Simulation summary

Calculations on rhombohedral Al2PSb (space group R3m) (at 8 GPa) with hybrid DFT (HSE06) yield a calculated band gap of 0.8 eV.

With DFT (PBE), we obtain for orthorhombic Ba2ZnBiSb (space group Ima2) (+1.2% biaxial strain in the (100) plane) (remark: doubtful: the gap is so narrow that the bands may be inverted) a mh* (harmonic average over directions) of 0.195 mₑ.